Computed values

HSE06 ΔSCF on r2SCAN geometries gives an interstitial H atom in InGaZnO4 (space group #10) (Ga and Zn ordered in rows, charge +1, atom: O with 1 H at 0.97 Å, 1 Ga at 1.94 Å and 2 Zn at 2.08 to 2.09 Å, 1.0 Å from the defect) (remark: such values missed their lab check) a core-level O 1s binding-energy shift (relative to the same site in the perfect crystal) of 2.36 eV and a core-level O 1s binding-energy shift (relative to the mean over O's sites in the perfect crystal) of 2.43 eV.